Computed values

diamond cubic silicon, substitutional Nb atom, charge -1, spin 1, about Td symmetry, nucleus: Nb with 4 Si at 2.50 Å, part of the defect and with the most spin by PBEsol on HSE06 geometries (remark: not checked against measurements) => ⁹³Nb quadrupolar coupling constant (C_Q) 0.00 MHz